{"compound": "Hf3PtSe8", "space_group": "P1", "system": "(001) in-plane biaxial strain of -2%", "method": "r2SCAN+D3(BJ)", "strain energy E_s [meV/atom]": 5.636, "mean in-plane normal stress in the tension-positive convention [GPa]": -1.837}
{"compound": "SnTi3", "space_group": "Pm-3m", "system": "+2.4% biaxial strain in (110), no Poisson relaxation", "method": "PET-OMat-S (machine-learned potential)", "strain energy E_s [meV/atom]": 12.87, "mean in-plane normal stress in the tension-positive convention [GPa]": 5.071}
{"compound": "CRuY2Zn", "space_group": "P4/mmm", "system": "(100) in-plane biaxial strain of +2%", "method": "PET-OMat-S (machine-learned potential)", "strain energy E_s [meV/atom]": 14.09, "mean in-plane normal stress in the tension-positive convention [GPa]": 5.652}
{"compound": "Cu6F8Sr", "space_group": "R-3", "system": "(0001) in-plane biaxial strain of +0.75%", "method": "DFT (r2SCAN)", "strain energy E_s [meV/atom]": 0.188, "mean in-plane normal stress in the tension-positive convention [GPa]": 0.563}
{"compound": "ruthenium tetroxide", "space_group": "C2/c", "system": "+2% biaxial strain in (001), no Poisson relaxation", "method": "PET-OMat-S+D3(BJ) (machine-learned potential)", "strain energy E_s [meV/atom]": 1.218, "mean in-plane normal stress in the tension-positive convention [GPa]": 0.551}
{"compound": "Ba3Mg2O14Si4Sr", "space_group": "Cm", "system": "uniaxial strain ∥ [010]: +3%, transverse dimensions constant", "method": "PET-OMAD-S (machine-learned potential)", "strain energy E_s [meV/atom]": 6.082, "longitudinal stress in uniaxial tension (+) or compression (−) [GPa]": 4.365}
{"compound": "In2Ga3As5", "space_group": "Imm2", "system": "+1% biaxial strain in the (001) plane", "method": "DFT (PBEsol)", "strain energy E_s [meV/atom]": 1.321, "mean in-plane normal stress in the tension-positive convention [GPa]": 0.901}
{"compound": "CMoNTa", "space_group": "P3m1", "system": "(0001) in-plane biaxial strain of +1%", "method": "SevenNet-0 (machine-learned potential)", "strain energy E_s [meV/atom]": 2.919, "mean in-plane normal stress in the tension-positive convention [GPa]": 4.236}
{"compound": "Al6As3GaSb4", "space_group": "R3m", "system": "(0001) in-plane biaxial strain of +3%", "method": "DFT (PBEsol)", "strain energy E_s [meV/atom]": 17.71, "mean in-plane normal stress in the tension-positive convention [GPa]": 3.445}
{"compound": "Ga6InP4Sb3", "space_group": "Cm", "system": "uniaxial strain ∥ [010]: +1.5%, transverse dimensions constant", "method": "SevenNet-l3i5 (machine-learned potential)", "strain energy E_s [meV/atom]": 1.661, "longitudinal stress in uniaxial tension (+) or compression (−) [GPa]": 1.401}
{"compound": "ScHf2Fe9", "space_group": "R-3m", "system": "+4.5% biaxial strain in the (0001) plane, other dimensions held", "method": "PET-OMat-S (machine-learned potential)", "strain energy E_s [meV/atom]": 53.84, "mean in-plane normal stress in the tension-positive convention [GPa]": 14.93}
{"compound": "C6FI2N3O6", "space_group": "C2", "system": "+2% uniaxial strain along [001]", "method": "rVV10", "strain energy E_s [meV/atom]": 0.191, "longitudinal stress in uniaxial tension (+) or compression (−) [GPa]": 0.158}